Calculated properties

We ran r2SCAN meta-GGA on an In atom (bonded to 5 O; 3.75 Å from the defect) at an O vacancy (charge 0; the missing O was bonded to 1 In and 2 Ga; nearest metals Ga at 1.5 Å, In at 1.7 Å, Ga at 2.5 Å, Zn at 3.3 Å and In at 3.4 Å) in low-density amorphous InGaZnO$_4$ (5.53 g/cm³) (remark: not checked against measurements; a learned potential made the glass; with the core hole its sign may differ) and found that its In 1s BE shift (initial state only) vs. mean In BE of the defect-free film is -0.13 eV and its In 1s BE shift (initial state only, same atom, defective minus pristine) is 0.16 eV.